We ran r2SCAN+rVV10 on substitutional bismuth on the selenium site (Bi_Se) in cristobalite-like germanium(IV) selenide in I-42d and found that its closest bismuth–germanium distance, charge state +1 is 2.78 Å, its bismuth displacement from the lattice site in the +1 charge state is 1.02 Å, its closest bismuth–germanium distance, charge state 0 is 2.71 Å, its bismuth displacement from the lattice site in the 0 charge state is 0.61 Å, its closest bismuth–germanium distance, charge state -1 is 2.67 Å and its bismuth displacement from the lattice site in the -1 charge state is 0.48 Å.